First-principles data

Calculations on Th2Mn3Os (space group #194) with r²SCAN yield a ΔH_f of -0.1 eV per atom. With r²SCAN, we obtain for Sr2ScOsO6 (space group #87) a theoretical energy band gap of 1.1 eV. With an optimally tuned hybrid (PBE-based), we obtain for TlPF6 (thallous hexafluorophosphate) (space group #205) an optimally tuned short-range exact-exchange fraction of 64.9 % and a quadratic spread of the Wannier function used to tune the functional of 1.18 Å². Calculations on LiAuCl2 (space group #23) with HSE yield an atomic volume of 26 Å³ per atom. Calculations on CsMgNpS3 (space group #63) with r²SCAN yield a B_0 of 25 GPa. Calculations on Na6MgS4 (space group #186) (compare: mixture) with LDA against the same mixture yield a LDA energy relative to the mixture of competing phases of -3 meV/atom. Calculations on ZnMoN2 (space group #194) with r²SCAN yield a ΔH_f of -0.4 eV per atom. Calculations on WMnFe3Ge2 (space group #160) with GGA-PBE yield an atomic volume of 13 Å³ per atom. With r²SCAN, we obtain for Li3Yb3Sb2As (space group P-62m) a magnetic moment per atom of 0.0 μB per atom. Calculations on Ti2V2O9 (space group #166) with r²SCAN yield an atomic volume of 20 Å³ per atom. With r²SCAN, we obtain for Li2FeC (space group #191) a shear modulus μ of 47 GPa and a tensile modulus of 114 GPa. With r²SCAN, we obtain for Ca3Au2In (space group #65) a ΔH_f of -0.7 eV per atom. With r²SCAN, we obtain for Ca2Rh6B3 (space group #187) an atomic volume of 14 Å³ per atom. With r²SCAN+U, we obtain for VW2O6 (space group #136) an atomic volume of 11 Å³ per atom. Calculations on wurtzite manganous oxide with r²SCAN+U, by a search for non-collinear orders yield a net magnetic moment (non-collinear calculation) of 0.00 μB per formula unit. With r²SCAN, we obtain for TlBF4 (thallous tetrafluoroborate) (space group #216) a magnetic moment per atom of 0.0 μB per atom. With r²SCAN, we obtain for IrIn3 (space group #139) a ΔH_f of -0.2 eV per atom. Calculations on AcRh (space group Fm-3m) with HSE yield a theoretical energy band gap of 0.0 eV. Calculations on YFePt2 (space group P63/mmc) with r²SCAN yield a magnetic moment per atom of 0.9 μB per atom. Calculations on BaSrCa2Te4 (space group #129) with r²SCAN yield a ΔH_f of -2.0 eV per atom. Calculations on TlLaSe2 (space group #194) with HSEsol yield an atomic volume of 32 Å³ per atom. With r²SCAN, we obtain for ErRhSn (space group #189) a ρ_calc of 10.53 g/cm^3, an energy relative to competing phases of -78 meV/atom and a DOS(E_F) of 0.54 per eV per atom. Calculations on Cs7Pb2Bi3Sb6 (space group #160) with r²SCAN+rVV10 yield a ρ_calc of 6.25 g/cm^3, a cohesive energy of 2.45 eV per atom and a DOS(E_F) of 0.282 per eV per atom. Calculations on NbNiGa (space group Cmcm) with r²SCAN yield an atomic volume of 14 Å³ per atom. With r²SCAN+rVV10, we obtain for Na2PtO2 (space group #71) a magnetic moment per atom of 0.0 μB per atom. With GGA-PBE, we obtain for LiTbAs (space group P4/nmm) an atomic volume of 20 Å³ per atom. Calculations on NaMo6S8 (space group #148) with r²SCAN yield a magnetic moment per atom of 0.0 μB per atom. With r²SCAN linear response, mean field, we obtain for RbCoF3 (space group Pm-3m) a Néel temperature in the mean-field approximation (linear response) of 259 K. With r²SCAN+rVV10, we obtain for Sr4Cu5O10 (space group P-1) a ΔH_f of -1.8 eV per atom. When Ta (Im-3m) is measured, the band gap is 0 eV (a metal, no gap). With r²SCAN, we obtain for Ta (elemental tantalum) (space group #223) a theoretical energy band gap of 0.0 eV. With r²SCAN+rVV10, we obtain for ZrVCrAl (space group #216) a maximum on-site magnetic moment of 3.30 μ_B, a magnetisation μ_0M of 0.00 T and a magnetic energy difference ΔE = E_other − E_FM (lowest-energy other order) of -646 meV per magnetic atom. With GGA-PBE, we obtain for LuRuSi (space group #62) a ρ_calc of 9.74 g/cm^3, an energy relative to competing phases of -37 meV/atom, a cohesive energy of 5.99 eV per atom and a DOS(E_F) of 0.78 per eV per atom.